Formula & Case & Method & Remark & Enthalpy at 298 K relative to the separated reactants [kJ/mol] \\
\hline
pre-reaction complex of the gas-phase reaction CH$_{3}$CH$_{2}$OH + Si(NH$_{2}$)(OSiH$_{3}$)$_{3}$ → NH$_{3}$ + Si(OSiH$_{3}$)$_{3}$(OCH$_{2}$CH$_{3}$) & singlet; second reactant: a molecular model of an amino group on oxide; surface modeled: silicon oxynitride & PBE0-D3(BJ)//ωB97X-D3(BJ) & not checked against measurements & -31.1 \\
intermediate minimum on the potential energy surface for the gas-phase ligand exchange MoOF$_{4}$ + Al(CH$_{3}$)$_{3}$ → MoO(CH$_{3}$)F$_{3}$ + Al(CH$_{3}$)$_{2}$F & singlet, both breaking and forming bonds present & r2SCAN-D4//ωB97X-D3(BJ) (ωB97X-V for some structures) & not checked against measurements & -72.3 \\
reactant complex (RC) for the abstraction TaBr$_{5}$(g) + SiH$_{3}$(g) → TaBr$_{4}$(g) + SiH$_{3}$Br(g) & in the doublet electronic state & ωB97M-V//ωB97X-D3(BJ) & not checked against measurements; strong spin-orbit coupling is left out & -17.6 \\
post-reactive complex in the gas-phase abstraction reaction of RhCl3 with SiCl3 to give RhCl2 and SiCl4 & S = 1/2 & r2SCAN-D4//ωB97X-D3(BJ) & not checked against measurements; a ground state's spin is unsure & -250.2 \\